First-principles data

* pseudomorphic GaP on Si(001), Si atom (bonded to 3 Si at 2.33 to 2.35 Å and 1 Ga at 2.36 Å; 1.4 Å into the Si from the interface) in a stack: PBEsol ΔSCF on HSE06 geometries (remark: atoms' shifts narrowly missed their lab check; one small model of the interface; the frozen core made Si's shifts 12% too large in test molecules) Si 2p core-electron binding energy shift (ΔCEBE), with the average inside the silicon set to zero -0.20 eV, initial-state Si 2p CLS (vs. Si interior average) -0.21 eV, screening contribution to the Si 2p binding energy shift relative to the average in the interior of the Si layer 0.01 eV
* alpha-cristobalite SiO2 (101) surface, single silanol coverage 4.9 /nm², reaction O-InMe2* + H2O + H2O → O-InMe(OH)* + CH4 + H2O (co-reactant's ligand exchange; following O-H* + InMe3 → O-InMe2* + CH4; the grafted In is bonded to one O and one OH of the surface), periodic surface cell, 1.63 nm²: HSE06-D3(BJ)//r2SCAN+rVV10 (remark: r2SCAN+rVV10 missed its lab check on barriers) Ea (relative to the adsorbed state) 1.22 eV, relative energy of the transition state (zero = separated reactants) -0.08 eV, reverse activation barrier measured from the adsorbed final state 1.83 eV, overall activation energy, largest rise from any state to a later one, with desorption included 1.22 eV
* pristine α-Al2O3(0001), surface Al atom (bonded to 5 O; 1.5 Å below the adsorbate-free surface's top heavy atom) beside reacted CF2 (split into CF (on Al and O) and F (on Al)), surface coverage 0.73 nm⁻²: PBEsol ΔSCF on r2SCAN+rVV10 geometries (remark: its lab check passed, but had no case like this; its calibration, in a metal, may not carry over; other products may be lower) Al 2p3/2 binding energy (referenced to the vacuum level of the adsorbate-free surface, calibrated to one measured line) 78.82 eV
* amorphous mixed oxide of indium, gallium and zinc in the atomic proportions 1:3:2, O atom (bonded to 2 In and 1 Ga; to 2 In, 1 Ga and 1 Zn without the defect; 3.05 Å from the defect) at interstitial H (charge +1; as a hydroxyl; nearest metals Ga at 2.5 Å, Ga at 2.6 Å, In at 2.9 Å, In at 3.3 Å and Zn at 3.5 Å): LAK on r2SCAN geometries (remark: such values missed their lab check; a learned potential made the glass) ¹⁷O quadrupole coupling C_Q (eQV_zz/h) 4.76 MHz
* CH3CH(ads) → CH2CH(ads) + H(ads) on CoAl(110) with mixed Al/Co termination: harmonic transition-state theory on RPBE//rev-vdW-DF2 log10 kf(200 °C) in s⁻¹ 7.5, log10 kf(300 °C) in s⁻¹ 8.2, log10 kf(400 °C) in s⁻¹ 8.8, lg(k_rev/s⁻¹) at 300 °C, site-normalised, unit coverages 5.6
* crystalline InGaZnO4 (R3m) at a substitutional Zr doping level of 1.4×10²¹/cm³ (Ga-site fraction 11.1%), crystalline, Ga and Zn in distinct layers, ordered neutral dopants, lattice constants fixed at pristine r2SCAN values, SOC neglected: HSE06 on r2SCAN geometries (remark: not checked against measurements) EF relative to the CB edge (undoped host, equal number of excess electrons, jellium countercharge) 1.374 eV
* Al–Sr pair (neutral atoms, isolated), lowest state found, E(AB) − E(A) − E(B): scalar-relativistic ωB97M-V (remark: not checked against measurements) interaction energy at a separation of 1.1 Å 76.45 eV, interaction energy at a separation of 1.2 Å 53.12 eV, interaction energy at a separation of 1.3 Å 36.90 eV, interaction energy at a separation of 1.4 Å 25.86 eV, interaction energy at a separation of 1.5 Å 18.41 eV, interaction energy at a separation of 1.6 Å 13.35 eV
* gaseous Si(OH)2(OEt)⁺, singlet, cation of: ethoxodihydroxosilicon: ωB97X-D3(BJ) Hirshfeld charge of the silicon atom 0.87 e, q_Hirshfeld per OH ligand 0.01 e, net charge on the OC2H5 ligand from Hirshfeld population analysis 0.11 e
* α-CaF2, Ge incorporated on the Ca sublattice (Ge_Ca): DD-RSH-CAM r_min(Ge–F), charge state q = -4 2.40 Å, germanium displacement from the lattice site in the -4 charge state 1.11 Å
* interstitial O near the interface of SiO2 on Si3N4, 5.5 Å into the amorphous SiO2 from interface 1, bonded to 2 Si at charge 0, bonded to 2 Si at charge -2: hybrid DFT (HSE06) (remark: one site in one model; a metastable level; not converged with the cell's size; its depth differs with its charge; this method missed its lab check; includes rebonding) charge transition level above the a-Si3N4 VBM for -1 → -2, at the fixed geometry of the initial charge state 4.37 eV, relaxation energy after the vertical transition from charge -1 to -2 2.79 eV, ΔQ (-1/-2) 20.8 amu^½ Å
* β-phase Si3N4(0001) covered by 6.0 OH and 6.0 NH per nm², bis(ethylcyclopentadienyl)ruthenium adsorbed on a full inhibitor layer of (dimethylamino)trimethylsilane (bound by SiMe3(NMe2) + H* → SiC3H9* + C2H7N; 2.0 per nm²), less one molecule per cell,, simulation cell cross-section 1.50 nm²: r2SCAN+rVV10 (remark: not checked against measurements; the slab has a lower form) energy of molecular adsorption, with negative values meaning bound -1.11 eV
* CHCHCHCHCH* + O* → CHCHCCHCH* + OH* on Mo(110): harmonic transition-state theory on rev-vdW-DF2 (remark: this method missed its lab check on barriers) log10 of the forward rate coefficient in s⁻¹ per surface site at 200 °C, for unit coverages of the reactants -0.4, log10 of the forward rate coefficient in s⁻¹ per surface site at 300 °C, for unit coverages of the reactants 2.0, log10 of the forward rate coefficient in s⁻¹ per surface site at 400 °C, for unit coverages of the reactants 3.6, lg(k_rev/s⁻¹) at 300 °C, site-normalised, unit coverages 7.1
* gaseous WOCl4(NH2Me): PBE0-D3(BJ) dipole moment 4.72 D, E_HOMO -8.59 eV, calculated HOMO–LUMO gap 4.16 eV, ZPE correction to the electronic energy 201.9 kJ mol⁻¹, standard entropy S° at 298 K 467 J/(mol K), harmonic wavenumber of the most intense infrared absorption 364 1/cm
* gaseous [Hf(vinyl)4]2: PBE0-D3(BJ) shortest Hf-C bond length (center to ligand) 2.175 Å, upper end of the range of central Hf to ligand C distances 3.045 Å, IAO atomic charge at the Hf centre 1.29 e, QTAIM atomic charge q(Hf) at the central atom 2.31 e, spacing between the two central atoms 3.271 Å
* gaseous MoOF2, name: difluorooxomolybdenum: ωB97M-V without VV10//ωB97X-D3(BJ) (remark: not checked against measurements) mean static electronic polarisability 5.75 Å^3
* zinc-blende AlP: DFT (PBEsol) P self-force constant (same in all directions) 11.8 eV/Å²
* C (No. 227), Mo at an interstitial site (Mo_i), with 1 × 10²⁰ cm⁻³ of charge-neutral defects: PBEsol (partly with r2SCAN force constants) + T-matrix and Boltzmann transport (remark: the same calculation in r2SCAN missed its lab check; from a small supercell, whose images affect the defect strongly) κ_lat at 300 K with defect-induced IFC changes alone (defect mass set to zero) 764 W/m·K
* gaseous iPrOH, name: isopropanol: ωB97M-V//ωB97X-D3(BJ) ionization energy without geometry relaxation 10.37 eV, adiabatic ionisation energy 9.84 eV
* Cl_O in amorphous Ga-Zn oxide (Ga:Zn = 1:5), O site with d(O–Ga) = 1.82 Å and d(O–Zn) = 1.94, 2.07, 2.11 Å in the defect-free cell, εF at CBM, μ = ½E(Cl2) and ½E(O2): hybrid DFT (HSE06) (remark: a learned potential made the glass; not checked against measurements; one site in one model) formation energy of the defect in the +1 charge state 2.39 eV
* pristine (-111) facet of m-HfO2, one impact of a neutral 25 eV Ar atom, incident along the normal, aimed at a point 0.1 Å from the middle of the widest gap between the top atoms, on a line that passes 0.30 Å from O 2.0 Å below the top and 1.78 Å from Hf 1.5 Å below the top, slab at 0 K: r2SCAN molecular dynamics (remark: not checked against measurements; one trajectory, not a mean) outgoing kinetic energy of the scattered argon projectile 7.58 eV, fraction of incident energy retained by the reflected Ar 30.3 %, angle between the outgoing direction of the reflected Ar and the surface normal 15 degrees, change in flight direction of the Ar projectile on reflection 165 degrees
* diamond-cubic Ge (Fd-3m), Mg migration by the interstitial mechanism, path: the lowest for long-range travel, charge +2: DFT (r2SCAN) (remark: this method missed its lab check) lowest principal value of the elastic dipole difference, saddle point minus orientation-averaged ground state (positive = expansive) -0.8 eV, intermediate principal component of the activation elastic dipole, saddle point minus orientation-averaged ground state (positive if it expands the crystal) 4.0 eV, highest principal value of the activation elastic dipole tensor (saddle point minus orientation-averaged ground state, positive for expansion) 4.0 eV
* Ru (No. 194), N hopping between interstitial positions, direction of minimum diffusivity, lying in the (001) plane: r2SCAN + harmonic transition-state theory (remark: this method missed its lab check on diffusivities) common logarithm of the diffusion constant in m² s⁻¹ at 100 °C -22.7, common logarithm of the diffusion constant in m² s⁻¹ at 400 °C -15.4, common logarithm of the diffusion constant in m² s⁻¹ at 800 °C -12.0, effective activation energy of diffusivity, −kB d(ln D)/d(1/T), at 400 °C 1.21 eV, base-10 logarithm of the Arrhenius prefactor for diffusion in m²/s at 400 °C -6.3
* an O vacancy with added H near the interface of amorphous HfO2 on amorphous In3GaZn2O8, 1.2 Å into the amorphous In3GaZn2O8 from interface 1: hybrid DFT (HSE06) (remark: one site in one model; the defect moves or rebonds away from this site; a lower structure may be missing; the passivant doesn't stay bonded at the defect; not checked against measurements) ΔE of the passivation reaction with H2 molecules as reference, EF = midgap of a-In3GaZn2O8 (ΔE < 0 exothermic) 0.24 eV
* amorphous InGaZnO4, O atom (neighbours Ga at 1.95 Å (which has 5 O), Zn at 2.06 Å (4 O), In at 2.12 Å (5 O), In at 2.29 Å (5 O); 1.58 Å from the defect) at an O vacancy (charge +2; the missing O was bonded to 1 In, 1 Ga and 2 Zn; nearest metals Ga at 2.0 Å, Zn at 2.1 Å, Zn at 2.2 Å, In at 2.4 Å and Ga at 3.5 Å), 1 eV broadening, energy scale calibrated to ZnO's measured peak: LAK with a full core hole on r2SCAN geometries (remark: such values missed their lab check; a learned potential made the glass) O K-edge onset energy (σ = 0.25 Mb) 531.86 eV, absorption-weighted mean photon energy ⟨E⟩ at the O K edge from 528 to 548 eV 538.54 eV, O K-edge XAS peak position (1st of 5 peaks) 533.3 eV, absorption peak position E_peak at the O K edge (peak 2 of 5) 535.9 eV, O K-edge XAS peak energy E_peak (3rd of 5) 538.6 eV, energy of the 4th of 5 peaks in the oxygen K-edge X-ray absorption spectrum 541.7 eV
* aqueous conversion of [MoF(OH)5]²⁻ (octahedral, triplet) to [MoOF(OH)3]²⁻ (trigonal bipyramidal, singlet), reaction balanced with liquid water: r2SCAN-D4/SMD//B3LYP-D4 with no outer waters (remark: not checked against measurements) standard Gibbs free energy change at 25 °C 42.2 kJ mol⁻¹
* Pt (111), bare, reaction SiMe2(NMe2)2 → C6H17N2Si* + H* (by C-H scission; SiMe2(NMe2)2 = bis(dimethylamino)dimethylsilane), 1.07 nm² surface unit cell, gas-phase pressure of 10 Pa: transition-state theory on rev-vdW-DF2//r2SCAN+rVV10 (remark: this method missed its lab check on sticking probabilities; its electronic state is in doubt) Arrhenius Ea of the reaction from the adsorbed state at 250 °C 0.54 eV, log10 of the surface reaction rate constant relative to the adsorbed state, k in s⁻¹, T = 250 °C 7.2, lg(k_rev/s⁻¹), T = 250 °C 4.4, log10 of the reactive uptake coefficient at 250 °C -0.1
* the gas-phase dissociative electron attachment e⁻ + AlMeBr → AlMe + Br⁻: PBE0-D3(BJ)//ωB97X-D3(BJ) (remark: not checked against measurements) thermodynamic threshold energy at 0 K -0.17 eV
* gas-phase dissociative ionization e⁻ + Si(nPr) → Si + nPr⁺ (rearranged) + 2 e⁻: ωB97M-V//ωB97X-D3(BJ) (remark: not checked against measurements) thermodynamic threshold energy at 0 K 9.95 eV
* silyl-transfer reaction PtCl2(CO)2 + SiH2Cl2 → Pt(SiHCl2)Cl(CO)2 + HCl in the gas phase: transition-state theory with Eckart tunneling on PW6B95-D3(BJ)//ωB97X-D3(BJ) (remark: not checked against measurements; a lower saddle may exist) log10(k∞/cm³ molecule⁻¹ s⁻¹) at 100 °C -31.8, log10(k∞/cm³ molecule⁻¹ s⁻¹) at 200 °C -28.3, log10(k∞/cm³ molecule⁻¹ s⁻¹) at 300 °C -26.0, log10(k∞/cm³ molecule⁻¹ s⁻¹) at 400 °C -24.3
* amorphous In-Ga oxide (In:Ga = 1:5), Ga atom (bonded to 4 O; 4.00 Å from the defect) at interstitial H (charge -1; as H on metal; nearest metals Ga at 1.7 Å, In at 2.3 Å, Ga at 2.5 Å, In at 2.8 Å and In at 3.1 Å): DFT (r2SCAN) (remark: such values missed their lab check; a learned potential made the glass; usually not the lowest form at this charge) ⁷¹Ga C_Q 9.9 MHz, EFG asymmetry parameter η 0.39
* gaseous Al(CH3CH(CH2)CH3)2F, 10 Pa in 100 Pa of N2: unimolecular rate theory on PBE0-D3(BJ) (remark: the same calculation in ωB97M-V missed its lab check on main-group rates) log10 of the total rate of unimolecular breakdown in one step, in s⁻¹, at 100 °C -3.1, log10 of the total rate of unimolecular breakdown in one step, in s⁻¹, at 200 °C 0.3, log10 of the total rate of unimolecular breakdown in one step, in s⁻¹, at 300 °C 2.5, log10 of the total rate of unimolecular breakdown in one step, in s⁻¹, at 400 °C 4.1, decomposition temperature at a total one-step unimolecular rate of 0.01 s⁻¹ 130 °C
* Sr-doped antipolar orthorhombic Pbca HfO2 with 3.12% Sr on the cation sites and 1.56% charge-compensating O vacancies on the O sites, fully relaxed Hf31SrO63 supercell, one special quasi-random structure: r2SCAN+rVV10 volume per cation site 33.21 Å^3